| Compound | Symmetry | Case | Theory | Remark | Theoretical E_gap [eV] | measured |
|---|---|---|---|---|---|---|
| tetragonal VSiTe | P4/nmm | nanosheet, 3 ML | rVV10 | - | 0.00 | - |
| monoclinic ordered Sn0.25Ge0.75 (100) surface | P2/m | slab thickness 6.8 Å, H-passivated | HSE06 | doubtful: a label or description may not fit the structure that was computed | 0.71 | - |
| rutile-type CaCl2 (101) surface | - | 13.9-Å-thick slab | vdW-DF | - | 5.08 | bulk CaCl2 (Pnnm): band gap 10.5 eV (single crystal, XPS and quantum yield) |
| trigonal AlGaGe2S6 | P312 | - | rev-vdW-DF2 | - | 1.04 | - |